Simulation summary

According to transition-state theory on rev-vdW-DF2//r²SCAN+rVV10 (no better than guessing on published processes), the initial uptake of tris(methylcyclopentadienyl)yttrium with no inhibitor on clean (110) surface of tungsten in comparison with amorphous HfO2 bearing 6.7 OH per square nanometer (precursor at 10 Pa) (remark: this method missed its lab check on sticking probabilities; first steps on ideal surfaces, not a film's selectivity; one patch of a glass that a learned potential made; this approach missed its lab check on selectivity; uptake on W(110) may be too high) has a log10 of the uptake rate ratio of W(110) to HfO2 at 150 °C of 0.0, a log10 of the uptake rate ratio of W(110) to HfO2 at 250 °C of 0.0 and a log10 of the uptake rate ratio of W(110) to HfO2 at 350 °C of 0.4.